Calculations on Re hopping along the Rh/TiN coincidence interface (Rh(111) ∥ TiN(111), Ti-terminated) (16:13 coincidence cell, rotation angle 13.9°, TiN strained by -0.4% and -0.4%) with RPBE (remark: the same calculation in r2SCAN missed its lab check; an idealized interface) yield a relative stability of substitutional Re (energy above the lowest-energy Re state there) of 0.00 eV.